| Compound | Symmetry | Method | Result | lab value |
|---|---|---|---|---|
| Ca2KRbF6 | Fm-3m, no. 225 | GGA-PBE | volumetric mass density 2.919 g/cm3; nearest-neighbor distance averaged over all atoms 2.432 Å; a 8.985 Å; average of the 6 shortest interatomic distances from the Ca site 2.246 Å | - |
| GeS (germanium(II) sulfide) | Cmcm, no. 63 | rVV10 | volumetric mass density 4.046 g/cm3; nearest-neighbor distance averaged over all atoms 2.405 Å; a 3.934 Å; unit-cell edge length b 11.07 Å; c 3.948 Å; shortest Ge nearest-neighbor distance 2.405 Å | GeS (amorphous): density = 3.31 g/cm³ (red-brown form, specific gravity) |
| AuAgPd2 | Fm-3m, no. 225 | GGA-PBEsol | volumetric mass density 13.69 g/cm3; nearest-neighbor distance averaged over all atoms 2.732 Å; a 6.309 Å; average of the 8 shortest interatomic distances from the Au site 2.732 Å | - |
| InScAl2N4 | R3m, no. 160 | GGA-PBE | volumetric mass density 5.408 g/cm3; nearest-neighbor distance averaged over all atoms 2.150 Å; a 3.081 Å; c 30.23 Å; average of the 6 shortest interatomic distances from the Al site 2.114 Å | - |